Q: What does HSE06 give for a slab model of the (100) surface of silver zinc gallium sulfide (AgZn2GaS4) (~11 Å slab cut parallel to {110} of the tetragonal parent structure, with Te occupying the outermost S sites)?
A: The calculated min. direct gap is 1.966 eV.

Q: What does SevenNet-0 (machine-learned potential) give for MgPbSSe (P-6m2, #187)?
A: The mean atomic volume is 23.9 Å^3/atom.